Simulation summary

## Y6CoNiTe2 (space group Pm)
PBEsol results
volume: 25 Å³ per atom

## ordered In0.25Ga0.75P0.75Sb0.25 (space group Pm), indium-site silicon (SiIn), substituted fraction x = 1/4
r2SCAN results
remark: doubtful
substitution energy: 0.8 eV

## Pt2AuAg8 (space group C2/m), (001) surface, slab thickness = 12.2 Å
optB88-vdW results
work function: 4.8 eV

## Ti2AlC (space group R3m), (11-20) surface, slab thickness = 4.5 Å
PBEsol results
surface energy: 2.7 J/m²

## ordered SnS1.5Se0.25Te0.25 (space group P3m1), neutral selenium-on-tin antisite (SeSn) (site 4 of 4), relative to the pure elements, supercell of 36 atoms
r2SCAN+rVV10 results
remark: doubtful: it includes the strain energy of another functional's geometry
formation energy: 2.7 eV

## Zr4NS, (110) film, film thickness ca. 8 Å, Miller indices {100} in the underlying tetragonal lattice, Se substitution at the outermost S positions
HISS+SOC results
calculated band gap: 0.0 eV

## lead hafnium oxide (space group R-3), (11-20) surface, slab thickness = 11.0 Å
r2SCAN results
mean distance to the nearest neighbour: 2.082 Å
distance between the film's outermost nuclei: 10.08 Å
shortest distance between two atoms: 1.964 Å

## Cu2ZnSiSe3Te (space group Cm), neutral Zn-on-Si antisite, 32-atom cell, from the pure elements
HSE06 results
remark: doubtful: it includes the strain energy of another functional's geometry
formation energy: 0.8 eV